Simulation summary

rhombohedral InAlSe3(11-20) slab in R3c, no. 161, film 6.6 angstroms in thickness by PBEsol => average nearest-neighbour interatomic distance 2.470 Å, distance between the top and bottom atomic planes of the slab 5.787 Å, smallest interatomic separation 2.370 Å
tetragonal Ga4BiSb3 in I4mm, no. 107 by PBE => longitudinal acoustic velocity (polycrystalline average) 2.413 km s⁻¹, vt (polycrystal) 1.174 km s⁻¹, Debye characteristic temperature from elastic data 131.6 K
orthorhombic K4Bi2O5 in Amm2, no. 38 by PBE => atomic volume 23.1 Å3/atom
rhombohedral NaCrSSe(11-20) slab in R3m, no. 160, film 3.7 angstroms in thickness by LDA => highest spin magnetic moment among all atomic sites 2.913 μB
orthorhombic Sc2InN3(010) slab in Immm, no. 71, film 4.5 angstroms in thickness by PBEsol => CBM depth below vacuum 2.75 eV
tetragonal Pb4Hf2TiSnO12 in I4mm, no. 107 by HSE06 (remark: doubtful: it includes the strain energy of another functional's geometry) => E_mix (ref. Pb2HfTiO6 and Pb2HfSnO6, both P4mm) 1.329 meV/atom
rhombohedral Na4PBr in R-3m, no. 166, Te replacing Br (Te_Br), substituted fraction x = 1/4 by PBE0 => calculated E_gap (HOMO-LUMO) 0.000 eV
Cd2HgZn2S5 in R3m by PBEsol => atomic volume 22.5 Å3/atom
Ruddlesden–Popper Cs2CdCl4 in I4/mmm, (100) surface, 13.4 Å film by PBE => CBM depth below vacuum 3.05 eV
Heusler TiRu2Al by PBEsol => atomic volume 13.7 Å3/atom
WMoO2S2 in P-6m2, neutral W vacancy, 24-atom cell, from the pure elements by r²SCAN+SOC (remark: doubtful: it includes the strain energy of another functional's geometry) => formation energy E_f 5.90 eV
orthorhombic TiNiGe(001) slab in Pnma, no. 62, film 3.5 angstroms in thickness by PBEsol => surface formation energy 2.27 J/m2